Calculated properties

We ran PET-OMat-S (machine-learned potential) on CoPd2Ni [Cmmm] and found that its elastic Debye temperature is 377.5 K. We ran DFT-PBE on the (11-20) face of Al2AsSb [R3m] (10.6 Å film) and found that its mean distance to the nearest neighbour is 2.522 Å, its distance between the film's outermost nuclei is 9.297 Å and its shortest distance between two atoms is 2.447 Å. When CuAu-ordered AlGaAs2 [P-4m2] is calculated with DFT-PBEsol, the elastic Debye temperature is 351.1 K. We ran PET-OMat-S (machine-learned potential) on the (100) face of Mn2Sb [P4/nmm] (3.9 Å film) (remark: not the ground state) and found that its surface energy is 1.01 J/m². We ran DFT-PBE on the (10-10) surface of CaGa2 [P63/mmc] (11.7 Å film) (remark: doubtful: the cells may differ in a second way, such as a distortion that only some of them made, so their differences needn't come from the stated change) and found that its surface energy is 1.06 J/m². When a neutral K vacancy in K2NiO2 [I4/mmm] (under -1% of biaxial strain in the (001) plane, 25-atom cell) is calculated with PBEsol+U, the net spin moment of the cell is 11 μB and the largest spin moment on one atom is 1.484 μB. We ran DFT-PBEsol on phenacite-type Ge3N4 (remark: doubtful: it includes the strain energy of another functional's geometry) and found that its formation energy is -0.13 eV per atom. In the lab, Ge3N4 (phase not stated) shows a formation enthalpy of -61.9 kJ/mol (298 K). We ran WC on Rb2PbCl6 [Fm-3m] and found that its calculated widest gap near the Fermi level is 3.799 eV and its calculated gap between filled and empty levels is 0.661 eV. We ran DFT (r2SCAN) on Bi15Sb [R3m] and found that its lattice constant a is 9.048 Å and its lattice constant c is 24.66 Å. When ScAl2Ga3As6 [P31m] is calculated with DFT-PBE, the volume is 24.6 Å³ per atom. We ran TPSS on Zr substituting for W (site 2 of 3) in W3MoB8 [P3m1] (16.7% Zr) (remark: doubtful: the average over energy may be far from the value at the Fermi level itself, and can even change the other way) and found that its density of states within about 0.4 eV of the Fermi level is 0.263 states/eV per atom. We ran DFT-PBEsol on the point defect Sc_Hf (site 3 of 3) in Hf5Co4Ni [P4/mmm] (20% Sc) and found that its lattice constant a is 3.097 Å, its mean distance from the doped site to its 8 nearest neighbours is 2.719 Å and its change in volume per atom is -0.682 %.